Calculated properties

Crystal, System, Functional, Remark, Result
amorphous InGaZnO4 of low density (5.24 g/cm³), "O atom (bonded to 2 Ga and 1 Zn; to 1 In, 1 Ga and 1 Zn without the defect; 3.00 Å from the defect) at interstitial H (charge -1; as a hydroxyl; nearest metals Zn at 2.6 Å, In at 2.7 Å, In at 2.7 Å, Ga at 3.0 Å and Ga at 3.3 Å)", DFT (r2SCAN), "not checked against measurements; a learned potential made the glass; metals trap two of the electrons, and in HSE06 such forms are almost never as stable as charge +1; includes a lasting rearrangement of the glass; without the cell's charged background, about 0.2 eV higher per unit of positive charge; with the core hole its sign may differ", initial-state O 1s core-level shift (CLS) from the mean O binding energy in the defect-free film -0.38 eV; initial-state oxygen 1s core-electron binding energy minus that of the same atom without the defect -0.27 eV
amorphous phase of In-Ga-Zn-O with 1:2:1 cation stoichiometry, "O atom (neighbours Ga at 1.85 Å (which has 4 O), Ga at 1.96 Å (5 O), Zn at 2.08 Å (5 O), In at 2.19 Å (5 O)), quenched, defect-free, sample ID 2", DFT (r2SCAN), not checked against measurements; a learned potential made the glass, initial-state O 1s core-level shift (CLS) from the mean O binding energy in the defect-free film 0.23 eV
amorphous In-Ga oxide (In:Ga = 3:1), "O atom (bonded to 2 In and 2 Ga; 3.65 Å from the defect) at an O vacancy (charge 0; the missing O was bonded to 2 In and 1 Ga; nearest metals Ga at 1.6 Å, In at 2.0 Å, In at 2.2 Å, Ga at 3.0 Å and In at 3.5 Å)", DFT (r2SCAN), not checked against measurements; a learned potential made the glass; with the core hole its sign may differ, initial-state O 1s core-level shift (CLS) from the mean O binding energy in the defect-free film 0.20 eV; initial-state oxygen 1s core-electron binding energy minus that of the same atom without the defect -0.09 eV
amorphous In-Ga mixed oxide with a molar In-to-Ga ratio of 1:2, "O atom (bonded to 2 In and 1 Ga; to 2 In and 2 Ga without the defect; 3.42 Å from the defect) at an O vacancy (charge +2; the missing O was bonded to 1 In and 2 Ga; nearest metals In at 1.9 Å, Ga at 2.0 Å, Ga at 2.1 Å, In at 3.3 Å and In at 3.4 Å)", DFT (r2SCAN), "not checked against measurements; a learned potential made the glass; includes a lasting rearrangement of the glass; without the cell's charged background, about 0.2 eV higher per unit of positive charge; with the core hole its sign may differ", initial-state O 1s core-level shift (CLS) from the mean O binding energy in the defect-free film -0.18 eV; initial-state oxygen 1s core-electron binding energy minus that of the same atom without the defect -0.31 eV
amorphous In-Zn oxide (In:Zn = 5:1), "O atom (bonded to 2 In and 1 Zn; to 3 In and 1 Zn without the defect; 1.77 Å from the defect) at an O vacancy (charge +2; the missing O was bonded to 2 In and 1 Zn; nearest metals In at 1.9 Å, Zn at 2.0 Å, In at 2.2 Å, In at 3.0 Å and In at 3.2 Å)", DFT (r2SCAN), "not checked against measurements; a learned potential made the glass; the structure isn't a minimum in HSE06; without the cell's charged background, about 0.2 eV higher per unit of positive charge; with the core hole its sign may differ", initial-state O 1s core-level shift (CLS) from the mean O binding energy in the defect-free film -0.23 eV; initial-state oxygen 1s core-electron binding energy minus that of the same atom without the defect 0.27 eV
amorphous In-Zn mixed oxide with a molar In-to-Zn ratio of 1:5, "O atom (bonded to 4 Zn; 3.98 Å from the defect) at an O vacancy holding two H (charge +2; as one H on metal and a hydroxyl; the missing O was bonded to 3 In; nearest metals In at 2.1 Å, In at 2.2 Å, In at 2.9 Å, Zn at 3.5 Å and In at 3.6 Å)", DFT (r2SCAN), "not checked against measurements; a learned potential made the glass; without the cell's charged background, about 0.2 eV higher per unit of positive charge; with the core hole its sign may differ", initial-state O 1s core-level shift (CLS) from the mean O binding energy in the defect-free film 0.08 eV; initial-state oxygen 1s core-electron binding energy minus that of the same atom without the defect 0.10 eV
amorphous phase of In-Ga-Zn-O with 1:4:1 cation stoichiometry, "O atom (bonded to 3 Ga and 1 Zn; 3.07 Å from the defect) at interstitial H (charge -1; as a hydroxyl; nearest metals Ga at 2.4 Å, Zn at 2.5 Å, Zn at 2.5 Å, Ga at 2.8 Å and In at 3.0 Å)", DFT (r2SCAN), "not checked against measurements; a learned potential made the glass; it may ionize in a larger cell; metals trap two of the electrons, and in HSE06 such forms are almost never as stable as charge +1; without the cell's charged background, about 0.2 eV higher per unit of positive charge; with the core hole its sign may differ", initial-state O 1s core-level shift (CLS) from the mean O binding energy in the defect-free film 0.34 eV; initial-state oxygen 1s core-electron binding energy minus that of the same atom without the defect -0.06 eV
non-crystalline In2O3, "O atom (of a hydroxyl; neighbours In at 2.19 Å (which has 5 O), In at 2.34 Å (6 O), In at 2.37 Å (6 O); H at 0.992 Å; 0.99 Å from the defect) at interstitial H (charge -1; as a hydroxyl; nearest metals In at 2.6 Å, In at 2.7 Å, In at 3.0 Å, In at 3.2 Å and In at 3.2 Å)", DFT (r2SCAN), "not checked against measurements; a learned potential made the glass; it may ionize in a larger cell; metals trap two of the electrons, and in HSE06 such forms are almost never as stable as charge +1; includes a lasting rearrangement of the glass; without the cell's charged background, about 0.2 eV higher per unit of positive charge; with the core hole its sign may differ", initial-state O 1s core-level shift (CLS) from the mean O binding energy in the defect-free film 0.96 eV; initial-state oxygen 1s core-electron binding energy minus that of the same atom without the defect 1.33 eV
amorphous phase of In-Ga-Zn-O with 1:3:2 cation stoichiometry, "O atom (bonded to 3 Ga and 1 Zn; 3.11 Å from the defect) at an O vacancy holding one H (charge -1; as H on metal; the missing O was bonded to 2 Ga and 1 Zn; nearest metals Zn at 1.9 Å, Ga at 2.0 Å, Ga at 2.7 Å, Ga at 3.2 Å and In at 3.4 Å)", DFT (r2SCAN), "not checked against measurements; a learned potential made the glass; metals trap two of the electrons, and in HSE06 such forms are almost never as stable as charge +1; without the cell's charged background, about 0.2 eV higher per unit of positive charge; with the core hole its sign may differ", initial-state O 1s core-level shift (CLS) from the mean O binding energy in the defect-free film 0.03 eV; initial-state oxygen 1s core-electron binding energy minus that of the same atom without the defect -0.15 eV
amorphous In-Ga-Zn oxide (In:Ga:Zn = 4:2:3), "O atom (bonded to 4 In; 3.74 Å from the defect) at an O vacancy holding one H (charge -1; as H on metal; the missing O was bonded to 1 In, 1 Ga and 2 Zn; nearest metals In at 1.4 Å, In at 2.1 Å, In at 2.1 Å, Zn at 3.0 Å and Ga at 3.4 Å)", DFT (r2SCAN), "not checked against measurements; a learned potential made the glass; metals trap two of the electrons, and in HSE06 such forms are almost never as stable as charge +1; without the cell's charged background, about 0.2 eV higher per unit of positive charge; with the core hole its sign may differ", initial-state O 1s core-level shift (CLS) from the mean O binding energy in the defect-free film 0.48 eV; initial-state oxygen 1s core-electron binding energy minus that of the same atom without the defect -0.12 eV
amorphous phase of In-Ga-Zn-O with 5:1:3 cation stoichiometry, "O atom (bonded to 1 In, 1 Ga and 2 Zn; 3.10 Å from the defect) at an O vacancy holding two H (charge 0; as two H on metals; the missing O was bonded to 3 In and 1 Ga; nearest metals Ga at 1.9 Å, In at 2.3 Å, In at 2.3 Å, In at 2.4 Å and In at 3.5 Å)", DFT (r2SCAN), not checked against measurements; a learned potential made the glass; with the core hole its sign may differ, initial-state O 1s core-level shift (CLS) from the mean O binding energy in the defect-free film 0.28 eV; initial-state oxygen 1s core-electron binding energy minus that of the same atom without the defect -0.10 eV
amorphous In-Zn mixed oxide with a molar In-to-Zn ratio of 1:1, "O atom (bonded to 2 In and 1 Zn; 3.02 Å from the defect) at an O vacancy (charge +2; the missing O was bonded to 4 In; nearest metals In at 2.3 Å, In at 2.3 Å, In at 2.3 Å, In at 2.5 Å and In at 3.3 Å)", DFT (r2SCAN), "not checked against measurements; a learned potential made the glass; the structure isn't a minimum in HSE06; includes a lasting rearrangement of the glass; without the cell's charged background, about 0.2 eV higher per unit of positive charge; with the core hole its sign may differ", initial-state O 1s core-level shift (CLS) from the mean O binding energy in the defect-free film -0.35 eV; initial-state oxygen 1s core-electron binding energy minus that of the same atom without the defect 0.01 eV